Calculated properties

| Compound | Space group | Theory | DOS near EF (about ±0.2 eV) [states/eV per atom] | Spin polarisation of the electronic states near the Fermi level [%] | Largest local magnetic moment (spin contribution) [μB] |
|---|---|---|---|---|---|
| tetragonal TaVSe₅ | I4mm, No. 107 | PBE | 0.571 | 34.78 | 0.808 |